DFT results

PbMoF6 in R-3m
functional: LDA
formation enthalpy: -2.7 eV per atom

GaAu2CoSc4 in R-3m, No. 166
functional: LDA
remark: doubtful: it includes the strain energy of another functional's geometry
formation enthalpy: -0.7 eV per atom

NaAgZn2F6 in P4/mmm
functional: PBEsol
formation enthalpy: -2.1 eV per atom

Al3Ag2Sr in P6/mmm, No. 191
functional: MS0
formation enthalpy: -0.4 eV per atom

Sr2Sc2O5 in P4/mmm
functional: r2SCAN
formation enthalpy: -3.4 eV per atom

cubic double perovskite NbCrSr2O6, FM ordering
functional: RPA@r²SCAN
formation enthalpy: -3.0 eV per atom

Hg3Pb2SSe4 in R3m, No. 160
functional: r2SCAN
formation enthalpy: -0.4 eV per atom

NbAg4 in C2/m
functional: BLYP
remark: doubtful: it includes the strain energy of another functional's geometry
formation enthalpy: 0.4 eV per atom

MgAs4S8 in P-1
functional: r²SCAN+D3(BJ)
formation enthalpy: -0.2 eV per atom

Al12NbHf3 in Im-3m, No. 229
functional: OFR2
remark: doubtful: it includes the strain energy of another functional's geometry
formation enthalpy: -0.4 eV per atom

ordered GaTe0.5Se0.5 in P63mc, No. 186
functional: rev-vdW-DF2
formation enthalpy: -0.4 eV per atom

Pt3Pd3W2 in C222, No. 21
functional: HSE06
formation enthalpy: -0.2 eV per atom

Al6Pt5 in Immm, No. 71
functional: TM
formation enthalpy: -0.9 eV per atom

ScNbMnFe in P-43m
functional: PBEsol
formation enthalpy: -0.1 eV per atom

COSe in R3m
functional: vdW-DF2
formation enthalpy: -0.5 eV per atom

ordered TaPtGe0.5Si0.5 in Pmc21, No. 26
functional: LDA
remark: doubtful: it includes the strain energy of another functional's geometry
formation enthalpy: -0.6 eV per atom